DFT results

Calculations on Si3Ge (P-4m2) with Zn on 6.25% of the Ge sites (7.5×10²⁰ cm⁻³) (ordered alloy, periodic array of neutral dopants, at the undoped r2SCAN lattice, no spin-orbit coupling) with DFT-r2SCAN (remark: not checked against measurements) yield a rigid-band Fermi energy measured downward from the valence band edge of the dopant-free host at matched hole density of 0.430 eV and a D(E_F) for rigid bands of the pure host at matched hole density of 5.9e+21 per eV per cm³. Calculations on CdTe (F-43m) with N on 6.25% of the Te sites (9.0×10²⁰ cm⁻³) (periodic array of neutral dopants, at the undoped r2SCAN+rVV10 lattice, no spin-orbit coupling) with TASK on r2SCAN geometries (remark: not checked against measurements) yield an energy difference between the valence band edge and the Fermi level (E_v − E_F) of 0.176 eV and a distance of the Fermi level below the bottom of the conduction band of 1.770 eV. With LAK on r2SCAN geometries, we obtain for GaAlAs2 (space group P-4m2) with 12.5% of the Al atoms replaced by Cd (1.4×10²¹ cm⁻³) (long-range-ordered alloy, regularly spaced neutral dopants, constrained to the pristine r2SCAN cell, no SO coupling) (remark: not checked against measurements) an energy difference between the valence band edge and the Fermi level (E_v − E_F) of 0.230 eV and a distance of the Fermi level below the bottom of the conduction band of 1.892 eV. With HSE06 on r2SCAN+rVV10 geometries, we obtain for 2H-phase MoTe2 (P63/mmc) with 4.17% Nb-for-Mo substitution (dopant concentration 5.4×10²⁰ cm⁻³) (neutral dopants periodically arranged in the layered bulk, cell fixed to the undoped r2SCAN+rVV10 one, spin-orbit interaction omitted) (remark: not checked against measurements; the sampled k-points may miss some valleys) an energy difference between the valence band edge and the Fermi level (E_v − E_F) of 0.130 eV and a distance of the Fermi level below the bottom of the conduction band of 1.265 eV. Calculations on Be-doped BAs (F-43m, 5.7×10²⁰ cm⁻³, 1.56% of B sites substituted) (periodically repeated neutral dopants, lattice constants fixed at the undoped r2SCAN values, no SOC) with LAK on r2SCAN geometries (remark: not checked against measurements) yield a Fermi energy below the valence band edge for jellium doping of the pure host to the same hole density of 0.249 eV. Calculations on Ca-doped InAs (F-43m, 5.6×10²⁰ cm⁻³, 3.12% of In sites substituted) (ordered doping with neutral centers, lattice parameters constrained to undoped r2SCAN+rVV10 values, excluding spin-orbit coupling) with DFT-r2SCAN (remark: not checked against measurements) yield a rigid-band Fermi energy measured downward from the valence band edge of the dopant-free host at matched hole density of 0.182 eV and a D(E_F) for rigid bands of the pure host at matched hole density of 4.7e+21 per eV per cm³. Calculations on Mg-doped AlSb (F-43m, 6.25% of Al sites substituted, 1.1×10²¹ cm⁻³) (ordered doping with neutral centers, lattice parameters constrained to undoped r2SCAN+rVV10 values, excluding spin-orbit coupling) with TASK on r2SCAN geometries (remark: not checked against measurements) yield a Fermi energy below the valence band edge for jellium doping of the pure host to the same hole density of 0.283 eV. With TASK on r2SCAN geometries, we obtain for Cd-doped InSb (F-43m, 2.3×10²⁰ cm⁻³, 1.56% of In sites substituted) (ordered doping with neutral centers, lattice parameters constrained to undoped r2SCAN+rVV10 values, excluding spin-orbit coupling) (remark: not checked against measurements) a Fermi energy below the valence band edge for jellium doping of the pure host to the same hole density of 0.134 eV. Calculations on 2H-phase MoS2 (P63/mmc) with 3.12% V-for-Mo substitution (dopant concentration 5.8×10²⁰ cm⁻³) (neutral dopants periodically arranged in the layered bulk, cell fixed to the undoped r2SCAN+rVV10 one, spin-orbit interaction omitted) with LAK on r2SCAN+rVV10 geometries (remark: not checked against measurements) yield a Fermi energy below the valence band edge for jellium doping of the pure host to the same hole density of 0.323 eV. Calculations on SiGe (F-43m) with Mg on 3.12% of the Si sites (7.3×10²⁰ cm⁻³) (ordered alloy, periodic array of neutral dopants, at the undoped r2SCAN lattice, no spin-orbit coupling) with DFT-r2SCAN (remark: not checked against measurements) yield a Fermi energy below the valence band edge for jellium doping of the pure host to the same hole density of 0.447 eV. Calculations on Fd-3m Ge_(1−x)Cd_x with x = 1.56% (6.8×10²⁰ substitutional Cd atoms per cm³) (periodically repeated neutral dopants, lattice constants fixed at the undoped r2SCAN values, no SOC, L-point conduction band edge) with LAK on r2SCAN geometries (remark: not checked against measurements; the band is ill-defined at some k-points; the Fermi level is uncertain) yield an energy difference between the valence band edge and the Fermi level (E_v − E_F) of 0.405 eV and a distance of the Fermi level below the bottom of the conduction band of 0.922 eV.